r2SCAN run on tetragonal GdCuOSe (space group P4/nmm) finished: density = 7.85 g/cm³, energy above competing phases = -3 meV/atom, cohesive energy = 5.47 eV/atom
r2SCAN run on Li2CaSnS4 (space group I-42m) finished: density = 2.89 g/cm³